First-principles data

Task: estimate the r²SCAN+rVV10//rev-vdW-DF2 result for breakdown of Pt(CH₃)₂(CO) already adsorbed on platinum (111) into Pt(CH₃)(CO)* and CH₃* (remark: this method puts whole depositions too far uphill).
Answer: reaction energy (each species adsorbed separately) -0.37 eV